| formula | symmetry | case | method | remark | result |
|---|---|---|---|---|---|
| the reaction BHN(C(CH3)(NCH3))(CH3)* → Me-amd* + BH* on Co(0001) | - | Me-amd: N,N'-dimethylacetamidinate | r2SCAN+rVV10//rev-vdW-DF2 | the same calculation in rev-vdW-DF2 missed its lab check | activation barrier relative to the adsorbed reactant 0.73 eV |
| short-circuited metal-insulator-metal stack (metal: Mo(110), insulator: wurtzite Al0.67Sc0.33N(0001)) | - | 8 cation planes thick, ordered alloy with zigzag chains of the rarer cation, bcc Mo strained to fit the film, single domain, with Mg in place of all the outermost cations at its top interface, polarized away from the top interface | RPBE on r2SCAN+rVV10 geometries | not checked against measurements | electric field across the film thickness (negative when opposing the polarisation) -1.6 MV/cm |
| α-cristobalite SiO2(101) with 4.9 single silanols per nm² | - | band of the O-H stretch of hydrogen-bonded OH bonded to Si (the lower in wavenumber of 2 such; 2 modes per cell) at the reacting site after the step Ge-O-H* + HfCl4 → Ge-O-HfCl3* + HCl (earlier: GeCl4 binds at O-H and loses Cl as HCl, then H2O replaces the grafted group's Cl with OH, releasing HCl (three times)), 1.6 nm² cell | rev-vdW-DF2 | not checked against measurements; the product may have lower forms | absolute IR intensity A per cell (E-field perpendicular to the surface) 200 km/mol |
| CH3C(a) → CH2C(a) + H(a) on CoSi2(110)-Co/Si | - | - | harmonic transition-state theory on RPBE//rev-vdW-DF2 | - | log10(k_1/s⁻¹), forward step, T = 200 °C 1.6; log10(k_1/s⁻¹), forward step, T = 300 °C 3.4; log10(k_1/s⁻¹), forward step, T = 400 °C 4.7; log10 of the reverse rate coefficient in s⁻¹ per surface site at 300 °C, for unit coverages of the reacting species 9.8 |
| a 3-atom Ti cluster on bare monoclinic HfO2(-111) | - | unreacted with the surface | PBEsol | the same calculation in r2SCAN+rVV10 missed its lab check | relative energy of the upright or heaped isomer with respect to the flat-lying isomer 1.76 eV |
| cubic Y2O3 | - | substitutional Ge impurity at the Y site paired with an interstitial H atom, charge +2, on the Y site with 6 O at 2.25 to 2.33 Å | r2SCAN | such values missed their lab check | O 1s BE shift vs. defect-free bulk in the initial-state approximation (single atom 3.8 Å from the defect centre, 2nd highest in value of 3 environments at this distance) 0.50 eV; initial-state O 1s core-level binding-energy shift relative to the perfect crystal (single atom 3.8 Å from the defect center, highest value among 3 inequivalent sites at that distance) 1.58 eV; O 1s initial-state CLS (binding-energy scale, perfect-crystal reference) of one atom at a distance of 3.9 Å from the defect centre 0.53 eV |
| LaAlO3 glass | - | one Ar atom, at one cell's lowest site, centred 2.37 Å from the nearest atom of the undisturbed glass, closest contact Ar to O 2.74 Å, at rest | r2SCAN+rVV10 | a learned potential made the glass | Bader charge on Ar -0.03 e; displacement of the most displaced atom of the amorphous host 0.40 Å; deformation energy of the glass 0.24 eV |
| Ir(EtCp)(chd) adsorbed on Ir(211) precovered with 7.7 O per nm² | - | 1.82 nm² cell, chd: 1,3-cyclohexadiene | rev-vdW-DF2 | an adsorbate's ring lies on the surface, and has nearly left its metal | shortest bond from adsorbate Ir to surface Ir 2.69 Å; nearest surface Ir distance from adsorbate H 1.86 Å; d(C–H) in the adsorbate 1.20 Å |
| monoclinic Ga2O3 | - | substitutional Fe impurity at the Ga site paired with a substitutional In impurity at the Ga site, charge +1, spin 2, on the Ga site with 6 O at a mean 2.00 Å and the Ga site with 6 O at a mean 2.00 Å, about C1 symmetry, nucleus: In with 6 O at 2.06 to 2.21 Å, part of the defect, 3.12 Å from the atom with the most spin | PBEsol on HSE06 geometries | the ground state is unsure | quadrupolar coupling constant C_Q of ¹¹⁵In 157 MHz; Voronoi atomic spin population ρ 0.007 electrons |
| reaction Rh(Me-amd)(CO)2* → Rh(Me-amd)(CO)* + CO* on Rh(111) precovered with 10.2 O per nm² | - | 1.57 nm² cell, Me-amd: N,N'-dimethylacetamidinate | r2SCAN+rVV10//rev-vdW-DF2 | the same calculation in rev-vdW-DF2 missed its lab check on clean surfaces' barriers; the slab's lower magnetic state isn't used | activation barrier relative to the adsorbed reactant 0.53 eV; apparent activation energy relative to the gas-phase reactant -2.08 eV; change in apparent activation energy relative to the clean surface, both measured from the gas phase 1.87 eV |
| W dissolved interstitially in a-SiCN:H with 21% H | - | charge +4, mean over cells' lowest sites | r2SCAN | the glass is a bond-switching model; the guest binds to a flaw of the glass in some cells | Bader charge of W 1.93 e; net spin moment 0.0 μB |
| amorphous In-Ga oxide (In:Ga = 1:5) | - | O atom (of a hydroxyl; neighbours Ga at 2.07 Å (which has 5 O), In at 2.24 Å (6 O), In at 2.26 Å (6 O); H at 0.978 Å; 0.98 Å from the defect) at interstitial H (charge +1; as a hydroxyl; nearest metals In at 2.4 Å, Ga at 2.5 Å, In at 2.6 Å, Ga at 3.0 Å and Ga at 3.4 Å), 1 eV broadening, energy scale calibrated to ZnO's measured peak | r2SCAN with a full core hole | not checked against measurements; a learned potential made the glass | cross section at the 1st of 3 maxima in the O K-edge NEXAFS spectrum 1.49 Mb; O K-edge absorption cross section at the 2nd of 3 peaks 0.84 Mb; peak absorption cross section σ_peak at the oxygen K edge (3rd peak out of 3) 0.79 Mb |
| amorphous indium-gallium oxide (2:1 In:Ga) | - | nearest metal to an H on metal at an O vacancy holding one H (charge +1) | r2SCAN | such values missed their lab check; a learned potential made the glass; some sites aren't minima in HSE06; some sites include a lasting rearrangement of the glass | ⁷¹Ga nuclear quadrupole coupling constant C_Q (mean absolute value, 14 sites with Ga in that position) 15.7 MHz; minimum magnitude of C_Q(⁷¹Ga) over 14 such Ga sites 7.0 MHz; upper end of the range of unsigned ⁷¹Ga quadrupole couplings C_Q at 14 such gallium sites 24.6 MHz; 1σ width of the distribution of ⁷¹Ga quadrupolar coupling magnitudes C_Q over 14 sites where that atom is gallium 6.3 MHz; site-averaged size of the nuclear quadrupole coupling constant C_Q of ⁷¹Ga over 7 sites with 3 O and 1 H neighbors 19.7 MHz; site-averaged size of the nuclear quadrupole coupling constant C_Q of ⁷¹Ga over 6 sites with 4 O and 1 H neighbors 12.4 MHz |
| Ge(001)-(2×1) with all other surface sites capped by H | - | reaction F* + H* → HF(g) (recombinative desorption) at facing atoms of two dimer rows (Ge-F and Sn-H), 2.56 nm² cell | transition-state theory on r2SCAN+rVV10 | this method missed its lab check on barriers; a state with two lone dangling bonds may have a lower, spin-polarized form | log10 of the rate constant in s⁻¹ at 300 °C -2.5; log10 of the rate constant in s⁻¹ at 400 °C -0.1; log10 of the rate constant in s⁻¹ at 500 °C 1.6 |
| gas-phase dissociative electron attachment e⁻ + CrO2(OH)(OtBu) → CrO2(OtBu) + OH⁻ | - | - | PBE0-D3(BJ)//ωB97X-D3(BJ) | not checked against measurements; the double hybrid and the other functionals disagree | minimum energy thermochemically required for the reaction at 0 K 1.71 eV |
| W substituting for Si at the (103)[010] symmetric tilt grain boundary in C11b WSi2 | - | one antisite atom per 1.00 nm² | r2SCAN | not checked against measurements | minimum segregation energy over all sites, relative to a substitutional site in bulk WSi2 (negative if bound) -1.80 eV |
| Na2Si2O5 glass | - | one triplet O2 molecule, at one cell's lowest site, centred 2.87 Å from the nearest atom of the undisturbed glass, closest contact O to Na 2.55 Å | r2SCAN+rVV10 | not checked against measurements; a learned potential made the glass; bonds of the glass change; the search can miss sites where the gas takes an electron or reacts | E_sol (vs. free gas, < 0 if bound) -0.32 eV; zero-point correction to the dissolution energy 0.02 eV |
| Al3Hf | I4/mmm | freestanding 1.15-nm-diameter nanowire oriented along the [100] direction, D022 structure, 24 atoms per repeat, as Al18Hf6 | PBEsol + non-self-consistent spin-orbit coupling on rescaled r2SCAN geometries | partly reconstructed from the ideal cut | density of states at the Fermi level 0.604 states/(eV atom) |
| amorphous oxide with a metal composition of In:Ga:Zn = 2:1:3 | - | 12 Ga atoms, defect-free, quenched sample 6 | r2SCAN | such values missed their lab check; a learned potential made the glass | average absolute nuclear quadrupole coupling constant C_Q of ⁷¹Ga across all sites 15.1 MHz; mean absolute value of C_Q (eQV_zz/h) for ⁷¹Ga in the 8 GaO4 units 15.4 MHz; mean absolute value of C_Q (eQV_zz/h) for ⁷¹Ga in the 4 GaO5 units 14.4 MHz |
| CuI (110) | - | reaction Cu* + I* + 2 PMe3(g) → Cu vacancy + CuI(PMe3)2(g) at a top Cu atom (originally bonded to 3 I), 1.52 nm² cell | HSE06-D3(BJ)//r2SCAN+rVV10 | not checked against measurements; includes a rearrangement of the surface; the vacancy's form may be peculiar to r2SCAN+rVV10 | overall reaction energy, normalized per atom removed 1.20 eV |
| reactant-complex minimum on the gas-phase potential energy surface for MoO2Br2 + Si(NH2)3 → MoOBr2 + Si(O)(NH2)3 | - | doublet; second reactant: a molecular model of a K centre, which is a threefold Si with an unpaired electron; surface modeled: silicon nitride | ωB97X-D3(BJ) | - | ΔS(298 K, 1 bar) relative to separated reactants -167.8 J/(mol K); internuclear distance R(O–H) of the additional bond between the two reactant fragments 1.68 Å; Mayer bond order for the additional inter-reactant O-H bond 0.12; Hirshfeld partial charge summed over the first reactant's atoms -0.66 e; α minus β electron population on the first reactant's atoms 1.00 |
| Ni on the W site at the coincidence interface between tetragonal WSi2(110) and Ti-terminated TiN(111) | - | one solute atom per 0.71 nm², matched at 4:9 surface cells, rotated by 0.2°, TiN strained by 1.2% and 0.4% | RPBE | the same calculation in r2SCAN missed its lab check; an idealized interface, with no sites tried inside the TiN; the conductor would break within itself first | effect of solute on work of separation, per solute atom, Rice-Wang (positive = cohesion-enhancing, negative = embrittling), WSi2-side fracture surface carrying the solute -0.59 eV |
| Al2SiO5 glass | - | reaction Al-O + H2 → Al-H + H-O of one molecule with one Al-O bond, at the bond with the lowest transition state found | r2SCAN+rVV10 | barely checked against measurements; a learned potential made the glass; probably about 0.2 eV too low, to judge by coupled cluster on molecules; the search is unsure in glasses with a metal | transition-state energy above the molecule's lowest state beside the bond 0.84 eV |
| exchange reaction RuH2F3(g) + SiH4(g) → RuH3F2(g) + SiH3F(g) | - | - | PW6B95-D3(BJ)//ωB97X-D3(BJ) | not checked against measurements; a species has a lower, rearranged form; a species is a high-lying doublet, not what would really form | molar reaction enthalpy Δ_rH at T = 298 K -249.5 kJ mol⁻¹ |